Computed values

We ran r2SCAN on RbAg3S2 (C2/m) and found that its frequency of the strongest IR mode is 143 cm^-1, its integrated intensity of the strongest infrared absorption band is 396 km/mol, its sum of IR intensities is 986 km/mol and its wavenumber of the highest-lying longitudinal polar phonon is 270 cm^-1.

When wurtzite-stannite copper cadmium germanium sulfide is calculated with r2SCAN (remark: signs depend on the cell's orientation), the Pockels coefficient r$_{33}$ is -2.95 pm/V, the Pockels coefficient r$_{23}$ is 2.16 pm/V, the Pockels coefficient r$_{42}$ is 1.55 pm/V, the Pockels coefficient r$_{51}$ is 0.86 pm/V and the Pockels coefficient r$_{13}$ is 0.62 pm/V.

We ran r2SCAN on orthorhombic Pr$_{2}$SnS$_{5}$ (Pbam, No. 55) and found that its average on-site force constant of Pr is 118 N/m, its average on-site force constant of Sn is 153 N/m and its average on-site force constant of S is 106 N/m.

We ran r2SCAN on HfNb2C3 (P-3m1) and found that its square root of the c-axis mean-square displacement (MSD) of Hf at 298 K is 0.050 angstrom, its root mean square atomic displacement (Hf, ⊥ c, 298 K) is 0.046 angstrom, its square root of the c-axis mean-square displacement (MSD) of Nb at 298 K is 0.050 angstrom, its root mean square atomic displacement (Nb, ⊥ c, 298 K) is 0.053 angstrom, its square root of the c-axis mean-square displacement (MSD) of C at 298 K is 0.057 angstrom and its root mean square atomic displacement (C, ⊥ c, 298 K) is 0.058 angstrom.